[DFT (r2SCAN)] NbNi2Ag3Al2 in P3m1, no. 156: DOS near E_F (about ±0.2 eV) = 0.483 states/eV per atom
[hybrid DFT (HSE06)] Mn2Fe2Pd3 in Imm2, +2.25% shear strain between [100] and [010]: DOS near E_F (about ±0.2 eV) = 0.297 states/eV per atom, spin polarization near the Fermi level = -31.10 %, largest local spin magnetic moment μ_spin = 3.874 Bohr magnetons
[rev-vdW-DF2] TaPCl in Cm, no. 8, +2% biaxial strain in the (001) plane, other dimensions held: DOS near E_F (about ±0.2 eV) = 0.364 states/eV per atom, E_strain = 8.413 meV per atom, mean in-plane normal stress in the tension-positive convention = 3.609 GPa
[DFT-LDA] Co3Ga in Cmcm, no. 63: DOS near E_F (about ±0.2 eV) = 1.098 states/eV per atom, spin polarization near the Fermi level = -64.63 %, largest local spin magnetic moment μ_spin = 1.598 Bohr magnetons